Q: What does RPBE on rescaled r2SCAN geometries give for a freestanding 0.59 nm (001) film of tantalum arsenide (TaAs) (I41md) (4-atomic-layer asymmetric slab, ordered O adsorption on the Ta-terminated top side at 8.4 × 10¹⁴ atoms/cm², 300 K, conduction along the high-conductance in-plane <100> axis) (remark: not checked against measurements)?
A: The ballistic conductance per unit width G/W is 4.13 G₀/nm, the ballistic conductance per unit cross-sectional area is 0.541 ×10¹⁵ S/m², the per-area ballistic conductance ratio (G/A)/(G/A)_bulk is 13.4, the σ/σ_bulk in the constant relaxation time approximation with τ = τ_bulk is 14.6 and the ballistic conductance ratio G/G_clean (same crystallographic direction) is 1.24.

Q: What does PBEsol + non-self-consistent spin-orbit coupling on rescaled r2SCAN geometries give for a free-standing 0.67 nm thick (100) film of NbP (I41md) (4 atomic layers, with 2.6 N atoms/nm² adsorbed in an ordered layer on the top face, 300 K, current along [010]) (remark: not checked against measurements; functionals differ widely on its moments)?
A: The ballistic conductance per width G/W at -0.2 eV relative to the Fermi level is 3.65 G₀/nm, the ballistic conductance per width G/W at -0.1 eV relative to the Fermi level is 3.70 G₀/nm, the ballistic conductance per width G/W at +0.1 eV relative to the Fermi level is 2.91 G₀/nm and the ballistic conductance per width G/W at +0.2 eV relative to the Fermi level is 2.89 G₀/nm.

Q: What does PBEsol + non-self-consistent spin-orbit coupling on rescaled r2SCAN geometries give for a free-standing 1.96 nm thick (0001) film of Ta2N (P-3m1) (12 atomic layers, both faces Ta-terminated and cut 1.26 Å above the next N layer, 300 K, current along [1-100]) (remark: not checked against measurements)?
A: The ballistic conductance per unit width G/W is 14.6 G₀/nm, the ballistic conductance per unit cross-sectional area is 0.580 ×10¹⁵ S/m², the per-area ballistic conductance ratio (G/A)/(G/A)_bulk is 0.879 and the σ/σ_bulk in the constant relaxation time approximation with τ = τ_bulk is 0.606.

Q: What does PBEsol on rescaled r2SCAN geometries give for a free-standing 0.98 nm thick (100) film of Nb3Al (Pm-3n) (7 atomic layers, both faces Al/Nb-terminated, 300 K, current along the more conductive in-plane <100> axis) (remark: not checked against measurements; functionals differ widely on its moments)?
A: The ballistic conductance per unit width G/W is 6.34 G₀/nm, the ballistic conductance per unit cross-sectional area is 0.508 ×10¹⁵ S/m², the per-area ballistic conductance ratio (G/A)/(G/A)_bulk is 0.525 and the σ/σ_bulk in the constant relaxation time approximation with τ = τ_bulk is 0.353.

Q: What does PBEsol on rescaled r2SCAN geometries give for a freestanding 0.21 nm (11-20) film of Al3Pd2 (P-3m1) (1-atomic-layer slab, [1-100] transport direction, 300 K) (remark: not checked against measurements)?
A: The ballistic conductance per unit width G/W is 2.85 G₀/nm, the ballistic conductance per unit cross-sectional area is 1.05 ×10¹⁵ S/m², the per-area ballistic conductance ratio (G/A)/(G/A)_bulk is 1.84 and the σ/σ_bulk in the constant relaxation time approximation with τ = τ_bulk is 1.36.

Q: What does RPBE on rescaled r2SCAN geometries give for a free-standing 1.3 nm thick (110) film of Al3Sc (Pm-3m) (9 atomic layers, both faces Al-terminated, with 4.2 O atoms/nm² adsorbed in an ordered layer on the top face, 300 K, current along [001]) (remark: not checked against measurements)?
A: The ballistic conductance per unit width G/W is 7.70 G₀/nm, the ballistic conductance per unit cross-sectional area is 0.453 ×10¹⁵ S/m², the per-area ballistic conductance ratio (G/A)/(G/A)_bulk is 0.790, the σ/σ_bulk in the constant relaxation time approximation with τ = τ_bulk is 0.441 and the ballistic conductance ratio G/G_clean (same crystallographic direction) is 0.747.

Task: estimate the DFT-r2SCAN result for a freestanding 0.69 nm (100) film of niobium arsenide (NbAs) (I41md) (4 atomic layers thick, top surface covered by an ordered nitrogen overlayer at 2.4 atoms nm⁻², T = 300 K, current ∥ [010]) (remark: not checked against measurements; magnetic here, unlike the bulk, perhaps spuriously; functionals differ widely on its moments).
Answer: ballistic conductance per width G/W at -0.2 eV relative to the Fermi level 2.53 G₀/nm, ballistic conductance per width G/W at -0.1 eV relative to the Fermi level 2.23 G₀/nm, ballistic conductance per width G/W at +0.1 eV relative to the Fermi level 1.69 G₀/nm and ballistic conductance per width G/W at +0.2 eV relative to the Fermi level 1.69 G₀/nm

Task: estimate the DFT-r2SCAN result for a freestanding 0.78 nm (101) film of ditantalum silicide (Ta2Si) (I4/mcm) (12 atomic planes, Ta termination top and bottom, bulk-truncated d12(Ta–Si) = 0.34 Å, 300 K, I ∥ [010]) (remark: not checked against measurements).
Answer: ballistic conductance per unit width G/W 3.72 G₀/nm, ballistic conductance per unit cross-sectional area 0.369 ×10¹⁵ S/m², per-area ballistic conductance ratio (G/A)/(G/A)_bulk 0.896 and σ/σ_bulk in the constant relaxation time approximation with τ = τ_bulk 0.527

Q: What does DFT-r2SCAN give for a freestanding 1.13 nm (11-20) film of molybdenum phosphide (MoP) (P-6m2) (7 atomic layers thick, top surface covered by an ordered nitrogen overlayer at 5.6 atoms nm⁻², T = 300 K, current ∥ [1-100]) (remark: not checked against measurements; magnetic here, unlike the bulk, perhaps spuriously; functionals differ widely on its moments)?
A: The ballistic conductance per unit width G/W is 3.86 G₀/nm, the ballistic conductance per unit cross-sectional area is 0.264 ×10¹⁵ S/m², the per-area ballistic conductance ratio (G/A)/(G/A)_bulk is 0.445, the σ/σ_bulk in the constant relaxation time approximation with τ = τ_bulk is 0.170, the percentage of ballistic conductance carried by majority-spin electrons is 56 % and the ballistic conductance ratio G/G_clean (same crystallographic direction) is 0.887.

Q: What does RPBE on rescaled r2SCAN geometries give for a free-standing 0.71 nm thick (111) film of Au (Fm-3m) (3 atomic layers, with 6.8 Cl atoms/nm² adsorbed in an ordered layer on the top face, 300 K, current along [10-1]) (remark: not checked against measurements; the adsorbed atoms are so close that they probably repel and overlap)?
A: The ballistic conductance per width G/W at -0.2 eV relative to the Fermi level is 5.69 G₀/nm, the ballistic conductance per width G/W at -0.1 eV relative to the Fermi level is 6.05 G₀/nm, the ballistic conductance per width G/W at +0.1 eV relative to the Fermi level is 5.54 G₀/nm and the ballistic conductance per width G/W at +0.2 eV relative to the Fermi level is 5.59 G₀/nm.

Q: What does DFT-r2SCAN give for a freestanding 0.83 nm (110) film of osmium monosilicide (OsSi) (Pm-3m) (number of atomic layers: 4, T: 300 K, transport axis: [001]) (remark: not checked against measurements)?
A: The ballistic conductance per unit width G/W is 8.25 G₀/nm, the ballistic conductance per unit cross-sectional area is 0.769 ×10¹⁵ S/m², the per-area ballistic conductance ratio (G/A)/(G/A)_bulk is 1.77 and the σ/σ_bulk in the constant relaxation time approximation with τ = τ_bulk is 1.07.

Q: What does PBEsol on rescaled r2SCAN geometries give for a freestanding 3.09 nm (010) film of titanium disilicide (TiSi2) (Fddd) ([100] transport at 300 K, thickness of 45 atomic layers, both outermost layers Si, each 0.72 Å from the subsurface Ti layer as cut, lattice parameters ordered a < b < c) (remark: not checked against measurements)?
A: The ballistic conductance per width G/W at -0.2 eV relative to the Fermi level is 26.3 G₀/nm, the ballistic conductance per width G/W at -0.1 eV relative to the Fermi level is 25.8 G₀/nm, the ballistic conductance per width G/W at +0.1 eV relative to the Fermi level is 21.4 G₀/nm and the ballistic conductance per width G/W at +0.2 eV relative to the Fermi level is 18.9 G₀/nm.